Computed values

HF adsorbed at 3.4 nm⁻² on fluorinated bixbyite In₂O₃(111) bearing 3.4 bridge-bonded F per nm², simulation cell with a 1.78 nm² cross-section parallel to the surface; r²SCAN+rVV10 (remark: a rebuilt layer, which a real surface needn't reach; from a provisional projection); average ICOHP of intact back bonds to F and O before modification, for surface In that bonds to 1 added F -3.48 eV; mean ICOHP of the unbroken In–F and In–O backbonds after surface modification (surface In bound to 1 of the added F atoms) -3.37 eV
fluorinated monoclinic ZrO2(001), with 7.5 bridging F per nm², after adsorbing 5.6 HF per nm², 1.07 nm² cell; r²SCAN+rVV10 (remark: a rebuilt layer, which a real surface needn't reach; from a provisional projection); average ICOHP of intact back bonds to F and O before modification, for surface Zr that bonds to 1 added F -4.28 eV; mean ICOHP of the unbroken Zr–F and Zr–O backbonds after surface modification (surface Zr bound to 1 of the added F atoms) -3.83 eV
fluorinated rutile SnO2(110), with 4.7 terminal F and 4.7 bridging F per nm², after adsorbing 6.2 HF per nm², 1.29 nm² cell; r²SCAN+rVV10 (remark: a rebuilt layer, which a real surface needn't reach; from a provisional projection; sensitive to the slab's thickness); mean ICOHP of the intact back bonds to F, O before the modification (lifted surface Sn bonded to 3 F of the added atoms) -4.30 eV; mean ICOHP of the intact back bonds to F, O after the modification (lifted surface Sn bonded to 3 F of the added atoms) -4.14 eV
a rearranged form of fluorinated rutile TiO2(110), with terminal F and bridging F, after adsorbing 1.7 HF per nm², 1.15 nm² cell; r²SCAN+rVV10 (remark: a rebuilt layer, which a real surface needn't reach; from a provisional projection; sensitive to the slab's thickness); mean ICOHP of the intact back bonds to F, O before the modification (lifted surface Ti bonded to 1 F of the added atoms) -3.60 eV; mean ICOHP of the intact back bonds to F, O after the modification (lifted surface Ti bonded to 1 F of the added atoms) -3.49 eV